{"formula": "Pt₂CoSi₆", "sg": "Immm, orthorhombic", "xc": "PBEsol", "near-Fermi-level density of states (DOS, window half-width ≈ 0.4 eV) [states/eV per atom]": 0.177}
{"formula": "Ni4GeSi", "sg": "Pmn21", "xc": "PBEsol", "a-axis length [Å]": 3.744, "unit-cell edge length b [Å]": 4.996, "c-axis lattice parameter [Å]": 7.091, "ρ [g/cc]": 8.401, "avg. NN distance rNN [Å]": 2.326, "shortest interatomic distance [Å]": 2.301}
{"formula": "cubic antiperovskite Ba₃NAs", "xc": "r2SCAN", "a-axis length [Å]": 5.412, "ρ [g/cc]": 5.247, "avg. NN distance rNN [Å]": 2.930, "average nearest-neighbor distance around As (CN = 12) [Å]": 3.827}
{"formula": "FeNi6In", "sg": "P4/mmm", "xc": "MACE-MPA-0 (machine-learned potential)", "Voigt–Reuss–Hill shear modulus [GPa]": 81.85, "Young's modulus (Voigt–Reuss–Hill average) [GPa]": 212.3, "C11 [GPa]": 246.7, "C12 [GPa]": 137.0, "C13 [GPa]": 140.3, "C33 [GPa]": 241.5}